[PBEsol] VFe3O6 (R3) (remark: not the ground state; doubtful: the result may have an error that comes from the set-up or the analysis): highest zone-centre vibration of the computed cell = 608.4 cm⁻¹
[PET-MAD-S 1.6 (machine-learned potential)] Pb5SnS6 (C2/m): highest zone-centre vibration of the computed cell = 236.8 cm⁻¹
[r²SCAN] Ca2SF2 (I4/mmm): highest zone-centre vibration of the computed cell = 423.5 cm⁻¹
[PET-MAD-S 1.6 (machine-learned potential)] wurtzite SiGe: highest zone-centre vibration of the computed cell = 412.5 cm⁻¹, energy of mixing from Si and Ge in the P63/mmc structure = 9.037 meV/atom
[rVV10] HfMo2O8 (P-3m1) (remark: doubtful: it relaxed to a cell whose proportions differ from the given one's by over 8%): highest zone-centre vibration of the computed cell = 979.0 cm⁻¹
[rVV10] MnZnS2 (P-4m2): highest zone-centre vibration of the computed cell = 291.4 cm⁻¹, largest spin moment on one atom = 3.949 μB, hole mass (harmonic mean over directions) = 1.753 m_e, shear modulus (Hill average) = 17.52 GPa, Young's modulus (Hill average) = 44.02 GPa, Poisson's ratio (Hill average) = 0.256
[SevenNet-l3i5 (machine-learned potential)] AgCuAlTe3 (P1), on the lattice of AgMnAlTe3: highest zone-centre vibration of the computed cell = 278.1 cm⁻¹
[r²SCAN] Y2Mn4Sn3Si (Amm2) (remark: not the ground state; doubtful: the cells may be in different spin or electronic states, so their differences needn't come from the stated change): highest zone-centre vibration of the computed cell = 344.2 cm⁻¹
[HSE06] Si2Ge3C (Imm2): highest zone-centre vibration of the computed cell = 670.8 cm⁻¹, energy of mixing from Si5C and Ge5C in the Imm2 structure = 70.14 meV/atom
[PBEsol] Li2InAlS4 (I-42m): highest zone-centre vibration of the computed cell = 458.1 cm⁻¹
[PBEsol] MoO3 (Pbcm): highest zone-centre vibration of the computed cell = 999.4 cm⁻¹
[HSE06] PbSn2ZnSeS3 (Cm): highest zone-centre vibration of the computed cell = 312.5 cm⁻¹, energy of mixing from PbSn2ZnS4 and PbSn2ZnSe4 in the Cm structure = 0.150 meV/atom
[PET-OMat-S (machine-learned potential)] TiPtFeAl (I-4m2): highest zone-centre vibration of the computed cell = 335.4 cm⁻¹
[PET-OMat-S (machine-learned potential)] Sc3Ni2Zn (P4/mmm): highest zone-centre vibration of the computed cell = 255.2 cm⁻¹
[HSE06] Sr3CaTe4 (Cmmm): highest zone-centre vibration of the computed cell = 177.1 cm⁻¹
[r²SCAN] Mg2Hf3GeO10 (Cm): highest zone-centre vibration of the computed cell = 767.1 cm⁻¹, energy of mixing from MgGe2O5 and MgHf2O5 in the Cmcm structure = 29.20 meV/atom
[HSE06] Li2Ga2Se3S (C2): highest zone-centre vibration of the computed cell = 359.6 cm⁻¹, energy of mixing from LiGaS2 and LiGaSe2 in the I-42d structure = 3.224 meV/atom
[PBEsol] Ag2AuTeSe3Br (Cm): highest zone-centre vibration of the computed cell = 215.7 cm⁻¹, energy of mixing from Ag3TeSe3Br and Au3TeSe3Br in the R3m structure = -9.562 meV/atom
[PBEsol] Sr3CaSe4 (Cmmm): highest zone-centre vibration of the computed cell = 200.0 cm⁻¹, hole mass (harmonic mean over directions) = 0.393 m_e, shear modulus (Hill average) = 30.27 GPa, Young's modulus (Hill average) = 74.74 GPa, Poisson's ratio (Hill average) = 0.234, longitudinal speed of sound in a polycrystal = 4.410 km/s
[rVV10] Mo2OF8 (C2/m) (remark: doubtful: the cells may be in different spin or electronic states, so their differences needn't come from the stated change): highest zone-centre vibration of the computed cell = 704.2 cm⁻¹
[SevenNet-0 (machine-learned potential)] Co2MnNiB2 (Fmm2): highest zone-centre vibration of the computed cell = 510.1 cm⁻¹, energy of mixing from CoNiB and CoMnB in the Fmmm structure = 32.76 meV/atom
[r²SCAN] MoPbO4 (P213): highest zone-centre vibration of the computed cell = 933.9 cm⁻¹
[PET-OMAD-S (machine-learned potential)] Hf3ZrTa2N6 (C2): highest zone-centre vibration of the computed cell = 588.5 cm⁻¹
[SevenNet-l3i5 (machine-learned potential)] Mg3MnO4 (Pm-3m): highest zone-centre vibration of the computed cell = 698.3 cm⁻¹
[r2SCAN+D3(BJ)] PdPt2TeS5 (Cm): highest zone-centre vibration of the computed cell = 355.9 cm⁻¹, energy of mixing from Pt3TeS5 and Pd3TeS5 in the Cm structure = -6.152 meV/atom
[HSE06] Mg6S3OSe2 (P1): highest zone-centre vibration of the computed cell = 437.4 cm⁻¹, energy of mixing from Mg3S2Se and Mg3O2Se in the Cc structure = 31.27 meV/atom
[HSE06] Fr2PdPtH4 (Amm2): highest zone-centre vibration of the computed cell = 2029 cm⁻¹, energy of mixing from FrPdH2 and FrPtH2 in the Cmcm structure = -40.63 meV/atom
[r2SCAN+D3(BJ)-ATM] ScPO3 (R3m): highest zone-centre vibration of the computed cell = 892.5 cm⁻¹
[r²SCAN] Ga4S4TeSe (Imm2): highest zone-centre vibration of the computed cell = 389.6 cm⁻¹, energy of mixing from Ga2S2Te and Ga2S2Se in the I41md structure = 1.551 meV/atom
[SevenNet-0 (machine-learned potential)] Ru2Ni4AlGe5 (I4/mmm): highest zone-centre vibration of the computed cell = 333.8 cm⁻¹
[MACE-MPA-0+D3(BJ) (machine-learned potential)] In2O2ClBr (Pmm2): highest zone-centre vibration of the computed cell = 579.7 cm⁻¹
[HSE06] Cu2AlGaS2Se2 (C2): highest zone-centre vibration of the computed cell = 421.4 cm⁻¹, energy of mixing from CuAlSSe and CuGaSSe in the I212121 structure = 0.906 meV/atom